First-principles data

r²SCAN gives the (010) surface of LiBS2O8 (Pc) (ending in half a plane of O over O, O, LiO, S, S, B, O, O, O, O, O, O, O, O, B, S, S, LiO, O, O, 2 O and O, from the bulk band edges) a conduction band minimum below the vacuum level of 2.33 eV.

HSE gives a substitutional F impurity at the O site in tetragonal magnesium cadmium zinc oxide Mg6CdZnO8 (P4/mmm) (Wyckoff position 2e at (0, 0.5, 0.5)) (remark: further charges may be stable) a transition level ε(0/+) measured from the VBM of 2.94 eV and a donor ionization energy (0/+) of 0.02 eV.